Computed values

Calculations on monoclinic TaPt₂S₃Se₃ (#8) with r²SCAN+D3(BJ) yield an a of 12.95 Å, a b lattice parameter of 3.551 Å, a c-axis lattice parameter of 8.381 Å, a D_calc of 8.091 g/cc, a mean nearest-neighbour distance of 2.425 Å and a lattice parameter β (conventional cell) of 105.6 degrees.
With HSE06, we obtain for monoclinic YPb₂SbO₆ (#12) an a of 10.01 Å, a b lattice parameter of 5.843 Å, a c-axis lattice parameter of 5.948 Å, a D_calc of 8.382 g/cc, a mean nearest-neighbour distance of 2.123 Å and a lattice parameter β (conventional cell) of 124.8 degrees.
With r2SCAN, we obtain for Ta₂GaC MAX phase an a of 3.107 Å, a c-axis lattice parameter of 13.55 Å, a D_calc of 13.01 g/cc, a mean nearest-neighbour distance of 2.333 Å, a shortest Ta–X distance (X in the first shell) of 2.177 Å and a distance from Ta to its farthest first-shell neighbor of 2.177 Å. When it is measured, a = 3.1, c = 13.57 Å (MAX phase) and the density is 13.05 g/cm³ (theoretical density from lattice parameters).
With r2SCAN, we obtain for Al3InAs4 (P-43m) an a of 5.780 Å, a D_calc of 4.261 g/cc, a mean nearest-neighbour distance of 2.487 Å, a shortest Al–X distance (X in the first shell) of 2.470 Å and a distance from Al to its farthest first-shell neighbor of 2.470 Å.
Calculations on orthorhombic zinc metatitanate (ZnTiO₃) (#36) with r2SCAN yield an a of 3.020 Å, a b lattice parameter of 13.71 Å, a c-axis lattice parameter of 5.093 Å, a D_calc of 5.080 g/cc and a mean nearest-neighbour distance of 1.890 Å. In experiments on ZnTiO3 (R-3), the density is 5.16 g/cm³.
With r²SCAN+D3(BJ), we obtain for rhombohedral BSeF (#160) an a of 3.273 Å, a D_calc of 3.821 g/cc and a mean nearest-neighbour distance of 1.600 Å.
With r2SCAN, we obtain for tetragonal BaLa₂Ag (#99) an a of 3.920 Å, a c-axis lattice parameter of 9.599 Å, a D_calc of 5.889 g/cc and a mean nearest-neighbour distance of 3.422 Å.
With r2SCAN, we obtain for rhombohedral HgRhF₆ (#148) an a of 5.147 Å, a c-axis lattice parameter of 14.64 Å, a D_calc of 6.193 g/cc and a mean nearest-neighbour distance of 1.965 Å. In the lab, it shows a = 5.133 Å (LiSbF6 type).
Calculations on monoclinic Pb₆S₃Se₂Te (#12) with r2SCAN yield an a of 18.92 Å, a b lattice parameter of 4.340 Å, a c-axis lattice parameter of 8.681 Å, a D_calc of 7.781 g/cc, a mean nearest-neighbour distance of 3.010 Å and a lattice parameter β (conventional cell) of 103.3 degrees.
Calculations on In2Ga2P3As (Fmm2) with HSE06 yield an a of 8.075 Å, a b lattice parameter of 8.100 Å, a c-axis lattice parameter of 11.53 Å, a D_calc of 4.727 g/cc, a mean nearest-neighbour distance of 2.440 Å and an average distance between In and its 4 nearest neighbours of 2.553 Å.
Calculations on GaSb3STe5 (R3m) with r²SCAN+rVV10 yield an a of 4.148 Å, a c-axis lattice parameter of 59.82 Å, a D_calc of 6.175 g/cc, a mean nearest-neighbour distance of 2.894 Å, a shortest Te–X distance (X in the first shell) of 2.757 Å and a distance from Te to its farthest first-shell neighbor of 3.177 Å.
Calculations on trigonal Al₃BP₃Sb (#156) (at 4 GPa) with PBEsol yield an a of 3.710 Å, a c-axis lattice parameter of 12.77 Å, a D_calc of 3.343 g/cc, a mean nearest-neighbour distance of 2.274 Å, a shortest P–X distance (X in the first shell) of 2.202 Å and a distance from P to its farthest first-shell neighbor of 2.348 Å.
Calculations on trigonal MgCdHg₄Te₆ (#156) (+1% biaxial strain in the (0001) plane) with r2SCAN yield an a of 4.686 Å, a c-axis lattice parameter of 22.46 Å, a D_calc of 6.626 g/cc, a mean nearest-neighbour distance of 2.842 Å, a shortest Te–X distance (X in the first shell) of 2.808 Å and a distance from Te to its farthest first-shell neighbor of 2.868 Å.
With PBEsol, we obtain for hexagonal PrAuGe (#186) an a of 4.445 Å, a c-axis lattice parameter of 7.614 Å, a D_calc of 10.47 g/cc and a mean nearest-neighbour distance of 2.752 Å.
With r2SCAN, we obtain for MgHfN2 (R-3m) (-0.5% uniaxial strain along [0001]) an a of 3.175 Å, a c-axis lattice parameter of 15.23 Å, a D_calc of 8.649 g/cc, a mean nearest-neighbour distance of 2.211 Å, a shortest Hf–X distance (X in the first shell) of 2.193 Å and a distance from Hf to its farthest first-shell neighbor of 2.193 Å.
With r2SCAN, we obtain for monoclinic Zn₃PdAg (#15) an a of 4.640 Å, a b lattice parameter of 14.03 Å, a c-axis lattice parameter of 4.751 Å, a D_calc of 9.277 g/cc, a mean nearest-neighbour distance of 2.650 Å and a lattice parameter β (conventional cell) of 108.2 degrees.
With PBEsol, we obtain for trigonal NbAlN₂ (#156) an a of 3.139 Å, a c-axis lattice parameter of 5.562 Å, a D_calc of 5.175 g/cc and a mean nearest-neighbour distance of 1.941 Å.
Calculations on trigonal GeSi₆C (#156) with r2SCAN yield an a of 3.674 Å, a c-axis lattice parameter of 12.30 Å, a D_calc of 2.923 g/cc, a mean nearest-neighbour distance of 2.216 Å, a shortest Si–X distance (X in the first shell) of 2.189 Å and a distance from Si to its farthest first-shell neighbor of 2.362 Å.
Calculations on monoclinic YLu₂F₃Br₆ (#12) (-0.5% uniaxial strain along [001]) with r²SCAN+D3(BJ) yield an a of 5.871 Å, a b lattice parameter of 12.97 Å, a c-axis lattice parameter of 9.056 Å, a D_calc of 4.874 g/cc, a mean nearest-neighbour distance of 2.435 Å and a shortest F–X distance (X in the first shell) of 2.116 Å.
Calculations on tetragonal ZrTiPt₂Si₂ (#115) (-1.5% biaxial strain in the (001) plane) with r2SCAN yield an a of 4.172 Å, a c-axis lattice parameter of 6.099 Å, a D_calc of 9.156 g/cc, a mean nearest-neighbour distance of 2.570 Å, a shortest Pt–X distance (X in the first shell) of 2.539 Å and a distance from Pt to its farthest first-shell neighbor of 2.630 Å.
Calculations on Y2CuGa (P4/mmm) with r2SCAN yield an a of 3.499 Å, a c-axis lattice parameter of 7.149 Å, a D_calc of 5.903 g/cc and a mean nearest-neighbour distance of 3.032 Å.
With r2SCAN, we obtain for rhombohedral In₄GaPAs₄ (#160) (+4.5% biaxial strain in the (0001) plane) an a of 4.420 Å, a c-axis lattice parameter of 50.67 Å, a D_calc of 4.996 g/cc, a mean nearest-neighbour distance of 2.590 Å, a shortest Ga–X distance (X in the first shell) of 2.367 Å and a distance from Ga to its farthest first-shell neighbor of 2.643 Å.
With r2SCAN, we obtain for SnGeSeTe (R3m) (+1.5% biaxial strain in the (0001) plane) an a of 4.268 Å, a c-axis lattice parameter of 21.70 Å, a D_calc of 5.790 g/cc, a mean nearest-neighbour distance of 2.846 Å, a shortest Sn–X distance (X in the first shell) of 2.839 Å and a distance from Sn to its farthest first-shell neighbor of 2.839 Å.
With r2SCAN, we obtain for layered lithium cobalt oxide (+1.2% uniaxial strain along [1-100]) an a of 2.832 Å, a c-axis lattice parameter of 13.91 Å, a D_calc of 5.083 g/cc, a mean nearest-neighbour distance of 1.957 Å, a shortest Co–X distance (X in the first shell) of 1.915 Å and a distance from Co to its farthest first-shell neighbor of 1.924 Å. As measured, unstrained LiCoO2 (layered rhombohedral, R-3m) has a density of 5.05 g/cm³. As measured, unstrained LiCoO2 (layered, R-3m) has a = 2.82, c = 14.06 Å.